Calculations on Al1 O4 V1 [I-4m2] (+1% biaxial strain in the (100) plane) with PBEsol (remark: doubtful) yield a reciprocal of the direction-averaged inverse hole effective mass of 1.955 mₑ.
Calculations on W6ZnSiTe6 [P-6] with PET-OMAD-S (machine-learned potential) yield a minimum optical phonon frequency ω_min at the Γ point (imaginary modes negative) of -120.1 1/cm.
With LDA, we obtain for rock salt LiCl a reciprocal of the direction-averaged inverse hole effective mass of 1.197 mₑ.
Calculations on C4 Nb1 W3 [Imm2] (+3% biaxial strain in the (100) plane) with PBEsol yield a calculated band-gap energy of 0.00 eV.
With r2SCAN+rVV10, we obtain for Hf2 S10 Ti1 Zr2 [R-3m] a calculated band-gap energy of 0.00 eV.
With PBEsol, we obtain for Hf2 N5 Zr3 [I4/mmm] (on the lattice of Hf2Ti3N5) (remark: doubtful) an average DOS within approximately ±0.2 eV of the Fermi level of 0.271 states/eV per atom.
Calculations on N4 Nb2 Ti1 Zr1 [R3m] (-2% biaxial strain in the (0001) plane) with PBEsol (remark: doubtful) yield a ΔE vs. the undeformed cell of 13.15 meV per atom.
Calculations on Ru2GeSi [P21] (-2.25% uniaxial strain along [010]) with WC yield a ΔE vs. the undeformed cell of 4.099 meV per atom and a uniaxial stress σ (positive in tension) of -4.263 GPa.